Relaxed structures from a DFT study of B on C's site next to Cl on C's site in SiC (P63mc)

They can include metastable forms and reference structures, such as a clean host or a free molecule. Learned potentials proposed many of the starting structures, and made any amorphous part.

A periodic cell (BC198ClSi200, charge +2), relaxed in HSE06:
400
Lattice="15.3638 0 0 -7.6819 13.3055 0 0 0 20.1123" pbc="T T T"
Si 9.22 0.001 0.005
Si 12.291 0.011 0.005
Si 15.36 0 0.004
Si 1.5 2.613 0.009
Si 4.6 2.642 0.022
Si 7.715 2.619 0.01
Si 10.763 2.656 0.005
Si 13.819 2.656 0.006
Si -0.06 5.315 0.009
Si 9.275 5.313 0.009
Si 12.289 5.319 0.004
Si -4.603 7.988 0.004
Si -1.543 7.987 0.004
Si 1.515 7.985 0.022
Si 7.7 7.994 0.02
Si -6.139 10.648 0.004
Si -3.073 10.644 0.002
Si -0.009 10.647 0.004
Si 3.052 10.695 0.01
Si 6.165 10.698 0.009
Si -4.609 13.299 0.004
Si -1.539 13.297 0.004
Si 2.726 5.122 0.126
Si 6.465 5.139 0.142
Si 4.609 8.352 0.142
C 9.218 0 1.887
C 12.291 0.002 1.889
C 1.517 2.632 1.889
C 4.628 2.628 1.891
C 7.69 2.655 1.891
C 10.756 2.66 1.889
C 13.823 2.659 1.889
C -0.035 5.321 1.889
B 3.085 5.33 1.923
C 6.191 5.313 1.92
C 9.234 5.32 1.89
C 12.284 5.323 1.886
C -4.608 7.985 1.885
C -1.54 7.985 1.886
C 1.517 8.017 1.891
C 4.624 8.027 1.92
C 7.688 7.987 1.89
C -6.144 10.645 1.885
C -3.073 10.644 1.885
C -0.006 10.653 1.885
C 3.071 10.655 1.891
C 6.151 10.659 1.89
C -4.609 13.302 1.886
C -1.532 13.297 1.885
C 7.678 13.299 1.886
Si -0.009 1.761 2.524
Si 3.069 1.768 2.523
Si 6.153 1.753 2.525
Si 9.228 1.768 2.526
Si 12.292 1.775 2.523
Si -1.553 4.434 2.524
Si 1.491 4.409 2.548
Si 4.634 4.391 2.543
Si 10.766 4.432 2.526
Si -3.072 7.097 2.52
Si -0.008 7.096 2.523
Si 3.047 7.141 2.543
Si 6.165 7.108 2.535
Si 9.231 7.098 2.526
Si -4.606 9.759 2.519
Si -1.539 9.759 2.519
Si 1.522 9.775 2.525
Si 7.689 9.768 2.526
Si -6.145 12.419 2.52
Si -3.073 12.416 2.519
Si -0.001 12.418 2.521
Si 3.072 12.431 2.526
Si 6.148 12.431 2.526
Si 7.732 4.415 2.56
Si 4.616 9.811 2.56
C -0.003 1.771 4.411
C 3.073 1.776 4.411
C 6.15 1.77 4.411
C 9.221 1.773 4.411
C 12.291 1.774 4.41
C -1.54 4.435 4.411
C 1.52 4.426 4.435
C 4.63 4.425 4.431
C 7.693 4.432 4.427
C 10.757 4.435 4.412
C -3.072 7.097 4.408
C 0.002 7.096 4.411
C 3.074 7.12 4.431
C 6.144 7.096 4.412
C 9.219 7.096 4.41
C -4.609 9.758 4.407
C -1.536 9.758 4.408
C 1.535 9.764 4.411
C 4.612 9.769 4.427
C 7.682 9.759 4.41
C -6.145 12.419 4.408
C -3.072 12.419 4.408
C 0.001 12.419 4.409
C 3.073 12.422 4.411
C 6.146 12.421 4.412
Si 0.002 0.001 5.035
Si 3.074 0.001 5.032
Si 9.217 0 5.035
Si 12.292 0.003 5.036
Si -1.537 2.661 5.034
Si 1.533 2.657 5.041
Si 4.614 2.656 5.041
Si 7.685 2.653 5.041
Si 10.757 2.661 5.036
Si -3.071 5.324 5.035
Si -0.006 5.321 5.041
Si 3.074 5.323 5.018
Si 6.15 5.318 5.045
Si 9.228 5.324 5.043
Si -4.606 7.985 5.033
Si -1.535 7.984 5.032
Si 1.534 7.991 5.041
Si 4.607 7.989 5.045
Si 7.685 7.985 5.036
Si -6.142 10.647 5.033
Si -3.072 10.645 5.031
Si -0.003 10.647 5.034
Si 3.067 10.652 5.041
Si 6.152 10.653 5.043
Si -1.536 13.302 5.034
C 0.001 0 6.918
C 3.073 -0.001 6.916
C 6.146 -0.001 6.917
C 9.218 0 6.917
C 12.291 0.001 6.917
C -1.536 2.661 6.917
C 1.536 2.657 6.922
C 4.61 2.657 6.922
C 7.683 2.66 6.92
C 10.755 2.661 6.917
C -3.073 5.324 6.918
C -0.003 5.324 6.922
C 3.074 5.323 6.91
C 6.151 5.324 6.923
C 9.221 5.324 6.921
C -4.608 7.984 6.915
C -1.537 7.985 6.916
C 1.533 7.987 6.922
C 4.613 7.987 6.923
C 7.683 7.984 6.917
C -6.145 10.645 6.915
C -3.073 10.645 6.915
C -0.001 10.645 6.917
C 3.072 10.647 6.92
C 6.148 10.647 6.921
Si 1.538 0.886 7.547
Si 4.609 0.884 7.547
Si 7.681 0.885 7.546
Si 10.755 0.887 7.546
Si 13.829 0.888 7.545
Si 0 3.548 7.545
Si 3.073 3.549 7.542
Si 6.146 3.547 7.546
Si 9.22 3.548 7.546
Si 12.292 3.549 7.545
Si -1.537 6.212 7.547
Si 1.537 6.209 7.542
Si 4.608 6.209 7.543
Si 7.685 6.211 7.548
Si 10.758 6.211 7.547
Si -3.072 8.872 7.544
Si -0.003 8.872 7.547
Si 3.072 8.872 7.546
Si 6.149 8.873 7.548
Si 9.221 8.872 7.544
Si -4.608 11.532 7.544
Si -1.537 11.531 7.545
Si 1.534 11.533 7.546
Si 4.61 11.534 7.546
Si 7.685 11.533 7.547
C 1.537 0.885 9.436
C 4.609 0.885 9.436
C 7.681 0.886 9.436
C 10.754 0.887 9.436
C 13.828 0.887 9.436
C -0.001 3.548 9.436
C 3.073 3.548 9.433
C 6.146 3.548 9.436
C 9.219 3.549 9.436
C 12.291 3.549 9.436
C -1.538 6.211 9.436
C 1.536 6.21 9.433
C 4.609 6.21 9.434
C 7.684 6.211 9.437
C 10.756 6.211 9.436
C -3.073 8.871 9.435
C -0.002 8.872 9.436
C 3.072 8.872 9.436
C 6.148 8.872 9.437
C 9.22 8.871 9.435
C -4.609 11.531 9.435
C -1.537 11.531 9.436
C 1.535 11.532 9.436
C 4.609 11.532 9.436
C 7.684 11.532 9.436
Si 1.536 2.659 10.05
Si 4.609 2.659 10.049
Si -0.002 5.323 10.05
Si 3.071 5.322 10.047
Si 6.147 5.322 10.048
Si 1.534 7.984 10.049
Si 4.609 7.985 10.048
Si 0 0 10.054
Si 6.145 -0.001 10.055
Si 9.218 0 10.054
Si 12.291 0.001 10.054
Si -1.537 2.661 10.053
Si 7.683 2.659 10.051
Si 10.755 2.661 10.054
Si -3.073 5.323 10.054
Si 9.221 5.323 10.052
Si -4.608 7.984 10.054
Si -1.538 7.984 10.055
Si 7.685 7.985 10.052
Si -6.144 10.645 10.054
Si -3.073 10.645 10.055
Si -0.002 10.645 10.055
Si 3.071 10.647 10.051
Si 6.148 10.647 10.052
Si -4.609 13.304 10.055
C 0 -0.001 11.941
C 3.072 -0.001 11.942
C 6.145 -0.001 11.942
C 9.218 0 11.941
C 12.291 0 11.941
C 1.535 2.658 11.937
C 4.609 2.658 11.937
C 7.683 2.658 11.938
C 10.755 2.661 11.941
C 13.826 2.661 11.94
C -3.074 5.323 11.941
C -0.003 5.323 11.937
C 3.071 5.321 11.936
C 6.147 5.321 11.937
C 9.221 5.323 11.939
C -4.609 7.984 11.942
C -1.538 7.984 11.942
C 1.533 7.985 11.937
C 4.609 7.986 11.937
C 7.685 7.985 11.939
C -6.145 10.645 11.942
C -3.073 10.644 11.942
C -0.001 10.645 11.942
C 3.07 10.647 11.938
C 6.148 10.647 11.939
Si 1.529 4.431 12.55
Si 4.609 4.431 12.548
Si 3.068 7.098 12.548
Si 6.149 7.099 12.549
Si -0.003 1.773 12.562
Si 3.072 1.772 12.562
Si 6.146 1.772 12.562
Si 9.22 1.773 12.564
Si 12.291 1.774 12.566
Si -1.539 4.434 12.562
Si 7.689 4.431 12.551
Si 10.756 4.434 12.564
Si -3.073 7.096 12.566
Si -0.003 7.097 12.562
Si 9.22 7.097 12.564
Si -4.609 9.758 12.567
Si -1.538 9.758 12.567
Si 1.534 9.76 12.562
Si 4.609 9.766 12.551
Si 7.683 9.759 12.564
Si -6.146 12.418 12.566
Si -3.073 12.418 12.567
Si -0.001 12.418 12.567
Si 3.072 12.421 12.564
Si 6.145 12.421 12.564
C 1.522 4.427 14.445
C 4.609 4.432 14.447
C 7.695 4.427 14.446
C 3.07 7.098 14.447
C 6.147 7.098 14.449
C 4.608 9.774 14.446
C -0.005 1.772 14.456
C 3.071 1.774 14.459
C 6.146 1.773 14.459
C 9.22 1.773 14.46
C 12.29 1.774 14.46
C -1.541 4.433 14.456
C 10.756 4.433 14.459
C -3.074 7.096 14.461
C -0.001 7.096 14.459
C 9.218 7.096 14.462
C -4.61 9.757 14.461
C -1.537 9.758 14.461
C 1.536 9.759 14.459
C 7.681 9.758 14.462
C -6.147 12.418 14.461
C -3.073 12.418 14.461
C 0 12.419 14.461
C 3.072 12.421 14.46
C 6.144 12.421 14.459
Si 3.051 5.31 15.015
Si 6.167 5.309 15.014
Si 4.608 8.009 15.014
Si -0.001 0 15.075
Si 9.217 0 15.077
Si 12.29 0.002 15.077
Si 1.529 2.653 15.068
Si 4.609 2.653 15.069
Si 7.686 2.653 15.072
Si 10.755 2.66 15.077
Si 13.824 2.66 15.076
Si -3.074 5.322 15.075
Si -0.012 5.32 15.068
Si 9.226 5.321 15.071
Si -4.607 7.985 15.078
Si -1.539 7.985 15.077
Si 1.53 7.988 15.069
Si 7.687 7.986 15.071
Si -6.143 10.646 15.078
Si -3.073 10.644 15.079
Si -0.004 10.646 15.078
Si 3.068 10.652 15.072
Si 6.148 10.652 15.071
Si -4.609 13.303 15.077
Si -1.537 13.302 15.078
C 3.054 5.312 16.933
C 6.164 5.311 16.932
C 4.608 8.006 16.932
C 3.072 0 16.966
C 6.145 0 16.967
C 9.219 0.001 16.966
C 12.29 0.001 16.967
C 15.36 0 16.964
C 1.528 2.658 16.956
C 4.61 2.66 16.967
C 7.684 2.661 16.965
C 10.755 2.66 16.967
C 13.824 2.659 16.966
C -0.008 5.317 16.956
C 9.219 5.319 16.965
C 12.289 5.32 16.964
C -4.61 7.983 16.968
C -1.538 7.983 16.966
C 1.535 7.986 16.967
C 7.68 7.983 16.974
C -6.146 10.644 16.968
C -3.074 10.644 16.967
C -0.001 10.645 16.967
C 3.073 10.647 16.965
C 6.143 10.647 16.965
Si 4.61 6.21 17.193
Si 1.533 0.88 17.59
Si 4.608 0.878 17.596
Si 7.682 0.88 17.591
Si 10.754 0.887 17.596
Si 13.826 0.887 17.595
Si -0.008 3.544 17.591
Si 3.062 3.523 17.571
Si 6.15 3.531 17.578
Si 9.224 3.544 17.593
Si 12.29 3.547 17.595
Si -1.544 6.21 17.59
Si 1.509 6.213 17.571
Si 7.7 6.211 17.578
Si 10.76 6.211 17.59
Si -3.073 8.872 17.596
Si -0.009 8.875 17.596
Si 3.059 8.883 17.578
Si 6.155 8.885 17.578
Si 9.226 8.875 17.596
Si -4.608 11.531 17.596
Si -1.539 11.53 17.595
Si 1.53 11.535 17.591
Si 4.608 11.539 17.593
Si 7.686 11.536 17.59
Cl 4.629 6.221 19.446
C 1.531 0.868 19.482
C 4.609 0.886 19.488
C 7.682 0.874 19.486
C 10.753 0.887 19.49
C 13.826 0.886 19.489
C -0.007 3.544 19.488
C 3.053 3.507 19.457
C 6.155 3.526 19.486
C 9.222 3.545 19.49
C 12.289 3.548 19.489
C -1.555 6.215 19.482
C 1.49 6.213 19.457
C 7.71 6.21 19.486
C 10.765 6.215 19.484
C -3.074 8.873 19.488
C -0.001 8.871 19.488
C 3.058 8.891 19.486
C 6.16 8.895 19.486
C 9.217 8.87 19.489
C -4.608 11.53 19.488
C -1.539 11.53 19.487
C 1.525 11.539 19.486
C 4.608 11.537 19.49
C 7.692 11.538 19.484

A periodic cell (BC198ClSi200, charge +1, net moment 1 μB), relaxed in HSE06:
400
Lattice="15.3638 0 0 -7.6819 13.3055 0 0 0 20.1123" pbc="T T T"
C -0.003 0.005 1.883
C 3.071 0 1.884
C 6.156 0.009 1.873
C 9.222 0.002 1.882
C 12.291 0.002 1.884
C -1.537 2.661 1.883
C 1.537 2.662 1.884
C 4.609 2.662 1.884
C 7.685 2.662 1.881
C 10.756 2.661 1.884
C -3.07 5.317 1.883
C 0.001 5.323 1.884
C 3.073 5.323 1.884
C 6.146 5.324 1.885
C 9.218 5.317 1.882
C 10.756 7.928 1.857
C -1.538 7.983 1.884
C 1.537 7.983 1.884
C 4.61 7.983 1.885
C 7.686 7.986 1.892
Si -4.607 9.759 1.865
C 0.012 10.649 1.873
C 3.075 10.647 1.881
C 6.14 10.647 1.882
C -3.021 10.675 1.855
C 9.171 10.674 1.857
Si -0.001 1.78 2.506
Si 3.073 1.779 2.511
Si 6.149 1.78 2.504
Si 9.22 1.775 2.51
Si 12.291 1.775 2.511
Si -1.532 4.432 2.506
Si 1.538 4.437 2.511
Si 4.608 4.436 2.511
Si 7.679 4.432 2.505
Si 10.756 4.432 2.508
Si -3.069 7.085 2.497
Si 0.004 7.095 2.511
Si 3.073 7.095 2.511
Si 6.143 7.095 2.512
Si 9.217 7.083 2.497
Si -1.514 9.762 2.488
Si 1.543 9.758 2.504
Si 4.605 9.757 2.505
Si 7.669 9.764 2.497
Si -6.154 12.428 2.497
Si -3.058 12.436 2.488
Si 0.005 12.422 2.505
Si 3.074 12.42 2.51
Si 6.143 12.422 2.508
C -0.001 1.786 4.403
C 3.072 1.775 4.405
C 6.15 1.791 4.399
C 9.219 1.775 4.405
C 12.292 1.775 4.406
C -1.527 4.429 4.403
C 1.538 4.437 4.404
C 4.607 4.437 4.404
C 7.672 4.429 4.401
C 10.755 4.431 4.407
C -3.059 7.079 4.409
C 0 7.095 4.405
C 3.073 7.094 4.404
C 6.145 7.096 4.407
C 9.201 7.072 4.408
Cl -4.64 9.74 4.353
C -1.494 9.752 4.378
C 1.553 9.753 4.399
C 4.599 9.753 4.401
C 7.652 9.755 4.408
C -6.154 12.44 4.409
C 0.006 12.422 4.404
C 3.074 12.419 4.405
C 6.142 12.421 4.407
C -3.057 12.459 4.378
Si 6.176 0.042 5.036
Si 9.225 0.004 5.032
Si 12.284 0.005 5.031
Si 15.335 0.037 5.037
Si 1.538 2.668 5.031
Si 4.609 2.667 5.03
Si 7.684 2.661 5.031
Si 10.755 2.653 5.031
Si 13.826 2.661 5.031
Si 0.007 5.321 5.031
Si 3.073 5.323 5.029
Si 6.139 5.319 5.03
Si 9.2 5.275 5.036
Si 12.309 5.279 5.037
Si 1.541 7.981 5.03
Si 4.603 7.98 5.03
Si 7.664 7.973 5.049
Si 3.074 10.647 5.031
Si 0.051 10.65 5.036
Si 6.095 10.653 5.036
Si 3.08 0.017 5.05
Si -1.518 7.982 5.05
Si -2.759 10.826 5.142
Si 10.752 7.652 5.161
Si 8.93 10.808 5.161
C 3.054 0.033 6.922
C 6.165 0.03 6.918
C 9.222 0.002 6.917
C 12.289 0.001 6.917
C 15.355 0.007 6.92
C -1.537 2.661 6.915
C 1.531 2.67 6.914
C 4.609 2.665 6.914
C 7.685 2.667 6.914
C 10.754 2.659 6.917
C 0.005 5.314 6.914
C 3.073 5.323 6.913
C 6.144 5.322 6.914
C 9.212 5.307 6.92
C 12.292 5.312 6.92
C -1.517 7.951 6.922
C 1.539 7.982 6.914
C 4.607 7.982 6.914
C 7.675 7.98 6.922
C 0.035 10.647 6.918
C 3.08 10.645 6.914
C 6.129 10.647 6.92
C 10.739 7.938 6.952
B -3.082 10.639 6.953
C 9.171 10.654 6.952
Si 10.754 0.887 7.549
Si 0.001 3.549 7.548
Si 6.145 3.548 7.546
Si 3.072 3.551 7.546
Si 1.538 6.208 7.546
Si 4.606 6.208 7.546
Si 3.072 8.871 7.546
Si 1.528 0.907 7.552
Si 4.613 0.892 7.551
Si 7.69 0.9 7.551
Si 13.818 0.893 7.552
Si 9.215 3.537 7.553
Si 12.292 3.537 7.552
Si -1.523 6.193 7.552
Si 7.675 6.2 7.553
Si 10.747 6.16 7.585
Si -3.05 8.828 7.57
Si 0.006 8.871 7.551
Si 6.133 8.87 7.553
Si 9.2 8.86 7.563
Si 1.551 11.533 7.551
Si 4.598 11.535 7.553
Si -4.635 11.572 7.57
Si -1.493 11.557 7.575
Si 7.635 11.55 7.585
C 1.531 0.892 9.44
C 4.609 0.886 9.44
C 7.685 0.891 9.439
C 10.754 0.887 9.438
C 13.824 0.888 9.44
C -0.001 3.548 9.437
C 3.072 3.548 9.436
C 6.145 3.548 9.436
C 9.217 3.546 9.44
C 12.29 3.545 9.44
C -1.535 6.203 9.44
C 1.536 6.209 9.436
C 4.608 6.209 9.435
C 7.681 6.208 9.439
C -0.002 8.871 9.44
C 3.072 8.871 9.436
C 6.144 8.871 9.439
C 9.219 8.871 9.442
C 1.54 11.533 9.439
C 4.606 11.532 9.44
C 10.752 6.198 9.455
C -3.074 8.847 9.46
C -4.63 11.542 9.46
C -1.519 11.542 9.465
C 7.67 11.535 9.455
Si -3.074 10.644 10.045
Si -0.004 0.008 10.068
Si 3.068 0.005 10.069
Si 6.15 0.004 10.069
Si 9.218 0 10.062
Si 12.288 0.001 10.063
Si -1.536 2.662 10.063
Si 1.535 2.664 10.061
Si 4.608 2.66 10.059
Si 7.68 2.66 10.063
Si 10.754 2.659 10.063
Si -3.068 5.316 10.068
Si 0.002 5.32 10.061
Si 3.072 5.322 10.059
Si 6.142 5.32 10.06
Si 9.212 5.315 10.07
Si -1.535 7.977 10.069
Si 1.535 7.983 10.059
Si 4.605 7.982 10.06
Si 7.679 7.982 10.064
Si 10.756 7.978 10.073
Si 0.005 10.646 10.069
Si 3.071 10.644 10.063
Si 6.136 10.643 10.07
Si 9.214 10.649 10.073
C -0.002 0.002 11.948
C 3.071 0.005 11.949
C 9.218 0 11.945
C 12.29 0 11.946
C -1.537 2.661 11.945
C 1.536 2.663 11.944
C 4.609 2.663 11.943
C 7.681 2.662 11.945
C 10.754 2.661 11.946
C -3.072 5.32 11.948
C 0.001 5.321 11.944
C 3.072 5.322 11.943
C 6.144 5.322 11.943
C 9.215 5.32 11.949
C -1.533 7.98 11.949
C 1.537 7.983 11.943
C 4.608 7.983 11.943
C 7.68 7.983 11.945
C -3.074 10.644 11.938
C 3.072 10.644 11.945
C 6.142 10.644 11.949
C 6.146 0.005 11.95
C 10.75 7.98 11.951
C 0.004 10.643 11.95
C 9.213 10.643 11.951
Si 0 1.777 12.575
Si 3.073 1.778 12.574
Si 6.144 1.776 12.575
Si 9.217 1.774 12.574
Si 12.291 1.774 12.574
Si -1.534 4.435 12.575
Si 1.537 4.436 12.573
Si 4.608 4.435 12.572
Si 7.679 4.434 12.575
Si 10.754 4.434 12.575
Si -3.072 7.096 12.574
Si 0.003 7.095 12.574
Si 3.072 7.096 12.572
Si 6.142 7.095 12.572
Si 9.215 7.095 12.576
Si -4.608 9.758 12.572
Si -1.537 9.758 12.57
Si 1.537 9.756 12.575
Si 4.606 9.756 12.575
Si 7.679 9.756 12.576
Si -6.146 12.42 12.574
Si -3.073 12.418 12.57
Si 0 12.419 12.574
Si 3.072 12.418 12.574
Si 6.144 12.419 12.575
C 0 1.776 14.463
C 3.073 1.778 14.462
C 6.145 1.777 14.464
C 9.218 1.775 14.464
C 12.291 1.775 14.464
C -1.535 4.435 14.463
C 1.537 4.436 14.464
C 4.609 4.436 14.463
C 7.68 4.435 14.464
C 10.754 4.435 14.464
C -3.072 7.095 14.462
C 0.003 7.095 14.462
C 3.073 7.096 14.463
C 6.143 7.095 14.461
C 9.216 7.095 14.463
C -4.609 9.758 14.461
C -1.536 9.757 14.46
C 1.538 9.756 14.464
C 4.608 9.756 14.464
C 7.679 9.756 14.463
C -6.146 12.42 14.462
C -3.073 12.42 14.46
C 0.001 12.419 14.463
C 3.073 12.418 14.464
C 6.145 12.419 14.464
Si 0 0.002 15.081
Si 3.073 0.004 15.077
Si 6.145 0.002 15.079
Si 9.218 0 15.083
Si 12.291 0 15.084
Si -1.536 2.662 15.084
Si 1.537 2.663 15.084
Si 4.609 2.663 15.084
Si 7.681 2.662 15.084
Si 10.754 2.661 15.084
Si -3.071 5.321 15.081
Si 0.002 5.322 15.084
Si 3.073 5.323 15.084
Si 6.144 5.322 15.083
Si 9.216 5.321 15.082
Si -4.61 7.983 15.079
Si -1.533 7.982 15.077
Si 1.538 7.983 15.084
Si 4.608 7.983 15.083
Si 7.678 7.981 15.079
Si -6.147 10.645 15.079
Si -3.072 10.645 15.077
Si 0.001 10.644 15.079
Si 3.073 10.644 15.084
Si 6.143 10.644 15.082
C 0 0.004 16.965
C 3.073 0.006 16.959
C 6.146 0.004 16.964
C 9.22 0.001 16.968
C 12.291 0.001 16.969
C -1.536 2.662 16.97
C 1.537 2.663 16.97
C 4.609 2.663 16.97
C 7.682 2.663 16.969
C 10.755 2.662 16.969
C -3.07 5.321 16.965
C 0.001 5.322 16.97
C 3.073 5.323 16.97
C 6.145 5.323 16.97
C 9.216 5.321 16.966
C -4.609 7.982 16.963
C -1.531 7.981 16.959
C 1.538 7.983 16.97
C 4.609 7.983 16.97
C 7.677 7.981 16.961
C -6.147 10.646 16.963
C -3.071 10.646 16.962
C 0.004 10.644 16.964
C 3.074 10.644 16.969
C 6.143 10.644 16.966
Si 1.536 0.889 17.592
Si 4.61 0.889 17.592
Si 7.684 0.889 17.593
Si 10.755 0.888 17.596
Si 13.827 0.888 17.595
Si 0 3.549 17.597
Si 3.073 3.549 17.597
Si 6.146 3.549 17.596
Si 9.219 3.548 17.595
Si 12.292 3.548 17.595
Si -1.535 6.209 17.592
Si 1.537 6.209 17.597
Si 4.609 6.21 17.597
Si 7.681 6.209 17.594
Si 10.755 6.203 17.585
Si -3.066 8.867 17.578
Si 0.002 8.87 17.592
Si 3.073 8.871 17.596
Si 6.145 8.87 17.594
Si 9.212 8.867 17.579
Si -4.609 11.539 17.578
Si -1.53 11.536 17.583
Si 1.538 11.533 17.593
Si 4.609 11.532 17.595
Si 7.676 11.536 17.585
C 1.535 0.89 19.487
C 4.611 0.89 19.487
C 7.686 0.89 19.484
C 10.756 0.888 19.489
C 13.827 0.889 19.488
C 0.001 3.549 19.49
C 3.073 3.549 19.49
C 6.146 3.549 19.49
C 9.219 3.548 19.488
C 12.292 3.547 19.488
C -1.535 6.207 19.487
C 1.537 6.21 19.49
C 4.61 6.21 19.49
C 7.682 6.208 19.49
C 10.756 6.198 19.471
C -3.056 8.862 19.464
C 0.003 8.871 19.487
C 3.074 8.871 19.49
C 6.144 8.871 19.49
C 9.203 8.862 19.466
C -1.524 11.539 19.468
C 1.541 11.534 19.484
C 4.609 11.533 19.488
C 7.672 11.538 19.471
C -4.608 11.551 19.464
Si -0.002 0.002 20.101
Si 3.072 0.006 20.097
Si 6.151 0.003 20.096
Si 9.22 0.002 20.105
Si 12.291 0.001 20.106
Si -1.536 2.662 20.106
Si 1.536 2.663 20.107
Si 4.61 2.663 20.107
Si 7.684 2.662 20.105
Si 10.756 2.661 20.106
Si -3.072 5.32 20.101
Si 0.001 5.322 20.107
Si 3.073 5.323 20.108
Si 6.145 5.322 20.108
Si 9.22 5.32 20.101
Si -4.608 7.982 20.061
Si -1.531 7.98 20.097
Si 1.538 7.984 20.107
Si 4.608 7.984 20.108
Si 7.679 7.982 20.1
Si -6.146 10.647 20.061
Si -3.069 10.647 20.06
Si 0.005 10.649 20.096
Si 3.074 10.646 20.105
Si 6.144 10.648 20.101
